PET-OMat-S (machine-learned potential) predicts that Cd₃MgSTe₃ (R3m) has a shear modulus (VRH average) of 13.49 GPa, an E_VRH of 36.11 GPa, a single-crystal elastic constant C11 of 58.33 GPa, a single-crystal elastic constant C12 of 27.84 GPa, a single-crystal elastic constant C13 of 24.14 GPa and a single-crystal elastic constant C33 of 66.32 GPa. SevenNet-l3i5 (machine-learned potential) predicts that BMgPdRh₂ (P4/mmm) has a shear modulus (VRH average) of 47.53 GPa, an E_VRH of 130.3 GPa, a single-crystal elastic constant C11 of 292.1 GPa, a single-crystal elastic constant C12 of 121.1 GPa, a single-crystal elastic constant C13 of 106.9 GPa and a single-crystal elastic constant C33 of 259.1 GPa. PET-OMAD-S (machine-learned potential) predicts that BeCd₃Te₄ (I4̄2m) has a shear modulus (VRH average) of 17.58 GPa, an E_VRH of 46.46 GPa, a single-crystal elastic constant C11 of 58.69 GPa, a single-crystal elastic constant C12 of 34.93 GPa, a single-crystal elastic constant C13 of 36.34 GPa and a single-crystal elastic constant C33 of 57.55 GPa. DFT-HSE06 predicts that Ag₂MgSe₄ (I4₁/a) has a shear modulus (VRH average) of 14.80 GPa, an E_VRH of 40.40 GPa, a single-crystal elastic constant C11 of 69.22 GPa, a single-crystal elastic constant C12 of 23.68 GPa, a single-crystal elastic constant C13 of 54.50 GPa and a single-crystal elastic constant C33 of 93.16 GPa. DFT-PBEsol predicts that AlAsIn₃Sb₃ (Pmm2) has a shear modulus (VRH average) of 23.52 GPa, an E_VRH of 60.58 GPa, a highest Gamma-point phonon wavenumber of the calculated cell of 308.6 cm-1, a ΔE_mix vs. Pmm2 In₃AlAs₄ and Pmm2 In₃AlSb₄ of 13.07 meV/atom, an isotropic Poisson ratio (VRH) of 0.288 and an empirical Vickers hardness estimate of 3.551 GPa. DFT-r2SCAN gives GaMn₂Si (P4/mmm) (remark: doubtful) a shear modulus (VRH average) of 73.57 GPa, an E_VRH of 188.1 GPa, a single-crystal elastic constant C11 of 341.8 GPa, a single-crystal elastic constant C12 of 36.70 GPa, a single-crystal elastic constant C13 of 74.67 GPa and a single-crystal elastic constant C33 of 226.9 GPa. SevenNet-0 (machine-learned potential) predicts that W3Si5Ge (C2) has a shear modulus (VRH average) of 40.27 GPa, an E_VRH of 113.4 GPa, a highest Gamma-point phonon wavenumber of the calculated cell of 321.4 cm-1, a ΔE_mix vs. P6222 WSi₂ and P6222 WGe₂ of 1.678 meV/atom, an isotropic Poisson ratio (VRH) of 0.408 and an isotropic aggregate VP of 5.078 km/s. DFT-PBEsol gives S₄Sc₂Sn (C2/m) a shear modulus (VRH average) of 28.38 GPa, an E_VRH of 72.95 GPa, a highest Gamma-point phonon wavenumber of the calculated cell of 322.4 cm-1, an isotropic Poisson ratio (VRH) of 0.285, an isotropic aggregate VP of 5.188 km/s and a shear sound speed (polycrystalline) of 2.844 km/s. PET-OMAD-S+D3(BJ) (machine-learned potential) predicts that GaInSSe₂TeZn (P1) has a shear modulus (VRH average) of 22.46 GPa, an E_VRH of 56.97 GPa, a highest Gamma-point phonon wavenumber of the calculated cell of 319.1 cm-1, a ΔE_mix vs. P1 ZnInGaSe₃Te and P1 ZnInGaS₃Te of 1.278 meV/atom, an isotropic Poisson ratio (VRH) of 0.268 and an isotropic aggregate VP of 3.616 km/s. SevenNet-l3i5 (machine-learned potential) gives ILa₂O₄Tm (P4/mmm) a shear modulus (VRH average) of 32.43 GPa, an E_VRH of 83.72 GPa, a single-crystal elastic constant C11 of 139.9 GPa, a single-crystal elastic constant C12 of 55.35 GPa, a single-crystal elastic constant C13 of 30.93 GPa and a single-crystal elastic constant C33 of 101.2 GPa. MACE-MPA-0 (machine-learned potential) predicts that CsHKP (P3m1) has a shear modulus (VRH average) of 2.54 GPa, an E_VRH of 7.07 GPa, a single-crystal elastic constant C11 of 21.65 GPa, a single-crystal elastic constant C12 of 13.41 GPa, a single-crystal elastic constant C13 of 6.27 GPa and a single-crystal elastic constant C33 of 11.18 GPa. SevenNet-l3i5 (machine-learned potential) predicts that InOY₂ (R3̄m) has a shear modulus (VRH average) of 25.53 GPa, an E_VRH of 70.57 GPa, a single-crystal elastic constant C11 of 115.4 GPa, a single-crystal elastic constant C12 of 74.07 GPa, a single-crystal elastic constant C13 of 88.93 GPa and a single-crystal elastic constant C33 of 206.5 GPa. PET-MAD-S 1.6+D3(BJ) (machine-learned potential) gives SrTiF6 (R-3m) a shear modulus (VRH average) of 25.45 GPa, an E_VRH of 67.94 GPa, a single-crystal elastic constant C11 of 106.5 GPa, a single-crystal elastic constant C12 of 64.71 GPa, a single-crystal elastic constant C13 of 33.77 GPa and a single-crystal elastic constant C33 of 139.2 GPa. PET-OMAD-S (machine-learned potential) predicts that CuPRu (F4̄3m) has a shear modulus (VRH average) of 65.91 GPa, an E_VRH of 178.2 GPa, a single-crystal elastic constant C11 of 305.1 GPa, a single-crystal elastic constant C12 of 148.6 GPa, a single-crystal elastic constant C44 of 58.78 GPa and an isotropic Poisson ratio (VRH) of 0.352. SevenNet-0 (machine-learned potential) gives CdGa₂O₄ (cadmium gallate) (P4̄2m) a shear modulus (VRH average) of 31.48 GPa, an E_VRH of 84.23 GPa, a single-crystal elastic constant C11 of 105.1 GPa, a single-crystal elastic constant C12 of 81.99 GPa, a single-crystal elastic constant C13 of 66.11 GPa and a single-crystal elastic constant C33 of 142.7 GPa. PET-OMat-S (machine-learned potential) predicts that Ir₂Mg₃Si₂Zn (P3m1) has a shear modulus (VRH average) of 69.96 GPa, an E_VRH of 174.3 GPa, a single-crystal elastic constant C11 of 249.8 GPa, a single-crystal elastic constant C12 of 112.1 GPa, a single-crystal elastic constant C13 of 48.92 GPa and a single-crystal elastic constant C33 of 159.1 GPa. PET-OMAD-S (machine-learned potential) predicts that full-Heusler AlRu₂Ta has a shear modulus (VRH average) of 133.0 GPa, an E_VRH of 336.2 GPa, a single-crystal elastic constant C11 of 416.9 GPa, a single-crystal elastic constant C12 of 147.1 GPa, a single-crystal elastic constant C44 of 131.8 GPa and an isotropic Poisson ratio (VRH) of 0.264. DFT-PBEsol gives In₄S₃ (R3̄m) a shear modulus (VRH average) of 18.46 GPa, an E_VRH of 49.24 GPa, a single-crystal elastic constant C11 of 72.38 GPa, a single-crystal elastic constant C12 of 35.21 GPa, a single-crystal elastic constant C13 of 39.96 GPa and a single-crystal elastic constant C33 of 68.81 GPa. PET-OMAD-S (machine-learned potential) gives CaSr2Sb2 (P-3m1) a shear modulus (VRH average) of 15.85 GPa, an E_VRH of 40.96 GPa, a single-crystal elastic constant C11 of 57.26 GPa, a single-crystal elastic constant C12 of 29.87 GPa, a single-crystal elastic constant C13 of 19.91 GPa and a single-crystal elastic constant C33 of 46.54 GPa. DFT-PBEsol gives AuIn₂O₆Sc (P1̄) a shear modulus (VRH average) of 59.14 GPa, an E_VRH of 158.7 GPa, a highest Gamma-point phonon wavenumber of the calculated cell of 643.9 cm-1, a ΔE_mix vs. P1̄ Sc₃AuO₆ and P1̄ In₃AuO₆ of 28.82 meV/atom, an isotropic Poisson ratio (VRH) of 0.341 and an isotropic aggregate VP of 5.605 km/s. PET-OMat-S (machine-learned potential) predicts that Co₂Cu₇Fe (Pm) has a shear modulus (VRH average) of 55.00 GPa, an E_VRH of 147.1 GPa, a highest Gamma-point phonon wavenumber of the calculated cell of 278.1 cm-1, a ΔE_mix vs. R3̄m CoCu₄ and R3̄m CoFe₄ of 3.937 meV/atom, an isotropic Poisson ratio (VRH) of 0.337 and an isotropic aggregate VP of 5.028 km/s. MACE-MPA-0 (machine-learned potential) predicts that La2InCu (Fm-3m) has a shear modulus (VRH average) of 14.79 GPa, an E_VRH of 40.28 GPa, a single-crystal elastic constant C11 of 60.77 GPa, a single-crystal elastic constant C12 of 42.32 GPa, a single-crystal elastic constant C44 of 20.30 GPa and an isotropic Poisson ratio (VRH) of 0.361. PET-OMat-S (machine-learned potential) predicts that MnO₃Sr₂ (Immm) has a shear modulus (VRH average) of 52.59 GPa, an E_VRH of 131.0 GPa, an isotropic Poisson ratio (VRH) of 0.246, an isotropic aggregate VP of 5.537 km/s, a shear sound speed (polycrystalline) of 3.216 km/s and a θD^el of 429.4 K. DFT-PBEsol gives N₂ScY (Cmmm) a shear modulus (VRH average) of 137.7 GPa, an E_VRH of 331.5 GPa, an isotropic Poisson ratio (VRH) of 0.204, an isotropic aggregate VP of 8.398 km/s, a shear sound speed (polycrystalline) of 5.122 km/s and a θD^el of 719.8 K. SevenNet-l3i5 (machine-learned potential) predicts that PdSrZn₄ (P6̄m2) has a shear modulus (VRH average) of 18.80 GPa, an E_VRH of 51.41 GPa, a highest Gamma-point phonon wavenumber of the calculated cell of 204.3 cm-1, a ΔE_mix vs. P6/mmm SrZn₅ and P6/mmm SrPd₅ of -160.6 meV/atom, an isotropic Poisson ratio (VRH) of 0.368 and an isotropic aggregate VP of 3.691 km/s. MACE-MPA-0 (machine-learned potential) gives Ge₆O₈Si (F4̄3m) a shear modulus (VRH average) of 21.53 GPa, an E_VRH of 56.41 GPa, a single-crystal elastic constant C11 of 66.61 GPa, a single-crystal elastic constant C12 of 40.82 GPa, a single-crystal elastic constant C44 of 30.36 GPa and an isotropic Poisson ratio (VRH) of 0.310. PET-OMAD-S (machine-learned potential) gives BeHgMg₂S₆Zn₂ (C2) a shear modulus (VRH average) of 26.43 GPa, an E_VRH of 70.18 GPa, a highest Gamma-point phonon wavenumber of the calculated cell of 531.3 cm-1, an isotropic Poisson ratio (VRH) of 0.328, an isotropic aggregate VP of 5.077 km/s and a shear sound speed (polycrystalline) of 2.572 km/s. Stillinger-Weber (force field) gives Hg₂Se₃TeZn₂ (R3m) a shear modulus (VRH average) of 23.79 GPa, an E_VRH of 63.10 GPa, a single-crystal elastic constant C11 of 95.05 GPa, a single-crystal elastic constant C12 of 45.37 GPa, a single-crystal elastic constant C13 of 41.20 GPa and a single-crystal elastic constant C33 of 98.73 GPa. DFT-PBEsol gives AgInMnTe₃ (P1) a shear modulus (VRH average) of 12.53 GPa, an E_VRH of 34.28 GPa, a largest on-site spin moment of 4.130 μ_B, an isotropic Poisson ratio (VRH) of 0.368, an isotropic aggregate VP of 3.217 km/s and a shear sound speed (polycrystalline) of 1.471 km/s. MACE-MPA-0 (machine-learned potential) gives S₄SrW (I4₁/a) a shear modulus (VRH average) of 15.34 GPa, an E_VRH of 40.75 GPa, a single-crystal elastic constant C11 of 61.93 GPa, a single-crystal elastic constant C12 of 30.41 GPa, a single-crystal elastic constant C13 of 30.91 GPa and a single-crystal elastic constant C33 of 49.69 GPa. PET-OMAD-S (machine-learned potential) predicts that CaMgRb₂Sb₂ (P4̄m2) has a shear modulus (VRH average) of 11.54 GPa, an E_VRH of 29.06 GPa, a single-crystal elastic constant C11 of 39.61 GPa, a single-crystal elastic constant C12 of 9.41 GPa, a single-crystal elastic constant C13 of 13.13 GPa and a single-crystal elastic constant C33 of 30.88 GPa. MACE-MPA-0 (machine-learned potential) predicts that Ag₄LaZn (Cmmm) has a shear modulus (VRH average) of 27.41 GPa, an E_VRH of 72.54 GPa, an isotropic Poisson ratio (VRH) of 0.323, an isotropic aggregate VP of 3.547 km/s, a shear sound speed (polycrystalline) of 1.813 km/s and a θD^el of 218.8 K.